Computed values

According to r²SCAN, Bi on the Si site in cubic BaSi2 (substitution level 1/32) has a length of lattice vector a of 6.784 Å, an average distance from the impurity site to the 3 nearest atoms of 2.798 Å and a ΔV/V (per-atom volumes) of 2.096 %.